Simulation summary

Task: estimate the PET-OMAD-S (machine-learned potential) result for orthorhombic Ta2NbMoP4 in No. 25.
Answer: lowest q = 0 optical phonon frequency ν_opt (minus sign if imaginary) 110.8 cm^-1

Q: What does SevenNet-l3i5 (machine-learned potential) give for rhombohedral Ag2HCl in No. 166?
A: The lowest q = 0 optical phonon frequency ν_opt (minus sign if imaginary) is -669.1 cm^-1.

Q: What does PET-OMAD-S (machine-learned potential) give for orthorhombic K6Cl5Br in No. 65?
A: The lowest q = 0 optical phonon frequency ν_opt (minus sign if imaginary) is 42.77 cm^-1.

Q: What does r2SCAN+D3(BJ) give for rhombohedral Ga2CS in No. 160?
A: The lowest q = 0 optical phonon frequency ν_opt (minus sign if imaginary) is 104.1 cm^-1.